Al2O3 on As-terminated In0.5Ga0.5As(001), mean line of the regular In atoms inside the In0.5Ga0.5As in a stack; r2SCAN ΔSCF on HSE06 geometries (remark: one small model of the interface; the alloy is an ordered stand-in); difference of the In 3d binding energy from that of gaseous InCl3 (the solid's counted from the valence band maximum of In0.5Ga0.5As, and the gas's from the vacuum level) -9.26 eV